Simulation summary

Compound & Space group & Case & Method & Remark & Effective mass of electrons [m_0] \\
\hline
AlNO$_{4}$ & P3$_{2}$21, trigonal & - & PBE+D3(BJ) & - & 0.56 \\
CdZn$_{3}$S$_{2}$Te$_{2}$ & P$\bar{4}$m2, tetragonal & +0.8% biaxial strain in the (001) plane & DFT (LDA) & - & 0.10 \\
Ag$_{3}$NaS$_{2}$ & Ibam, orthorhombic & - & DFT (LDA) & - & 0.60 \\
NaCrO$_{2}$ & C2/m, monoclinic & -1.5% biaxial strain in the (001) plane & DFT-PBEsol & doubtful & 1.83 \\
Y$_{2}$TaNbO$_{8}$ & C2, monoclinic & +1.5% uniaxial strain along [001] & DFT-r2SCAN & - & 3.30 \\
MgSiN2 & R3m & - & DFT (LDA) & - & 0.40 \\
Si2N2O & Cmc21 & +1.2% biaxial strain in the (010) plane & DFT-PBEsol & - & 0.45 \\
Zn$_{6}$S$_{3}$SeTe$_{2}$ & Pmm2, orthorhombic & - & DFT (LDA) & - & 0.12 \\
BaSrZr$_{2}$O$_{6}$ & P4/mmm, tetragonal & -1.5% biaxial strain in the (001) plane & DFT-PBE & - & 0.48 \\
Rb$_{2}$PbO$_{3}$ & Cmcm, orthorhombic & - & LAK & - & 0.47 \\
CdHgZn$_{2}$Se$_{4}$ & P3m1, trigonal & - & DFT-PBE & doubtful: the gap is so narrow that the bands may be inverted & 0.04 \\
ScGe2TaO6 & Fm-3m & at 1.5 GPa & DFT-r2SCAN & - & 0.30 \\
HfZrSi$_{2}$O$_{8}$ & I$\bar{4}$m2, tetragonal & -2.4% uniaxial strain along [100] & DFT-PBE & doubtful & 1.92 \\
Y$_{2}$ScInN$_{4}$ & R3m, rhombohedral & - & DFT-r2SCAN & - & 0.40 \\
HfTi$_{3}$O$_{8}$ & C2/m, monoclinic & -1.6% uniaxial strain along [001] & GFN1-xTB (tight binding) & doubtful & 1.30 \\
Zn$_{2}$HfSnN$_{4}$ & Pc, monoclinic & +1.5% uniaxial strain along [010] & DFT-PBE & - & 0.20 \\
Ga3AlO6 & Cm & - & DFT-PBEsol & - & 0.27 \\
Sn3PO4F3 & R3 & -0.8% uniaxial strain along [1-100] & DFT-PBE & doubtful & 0.87 \\
Zn4Sn2SiGeN8 & P1 & -3% biaxial strain in the (001) plane, other dimensions held & PW91 & - & 0.18 \\
cubic BaCl$_{2}$ & Fm$\bar{3}$m, cubic & +1.5% uniaxial strain along [001], other dimensions held & DFT (LDA) & doubtful & 0.85 \\
GeSi$_{5}$N$_{8}$ & Pm, monoclinic & +2% uniaxial strain along [100], other dimensions held & GFN1-xTB (tight binding) & - & 0.95 \\
h-BN & P6$_{3}$/mmc, hexagonal & +2% uniaxial strain along [0001] & optB88-vdW & - & 0.53 \\
ZnSiN2 & R3m & - & DFT-r2SCAN & - & 0.23 \\
CuBiF$_{4}$ & R$\bar{3}$m, rhombohedral & - & DFT-PBE & - & 0.92 \\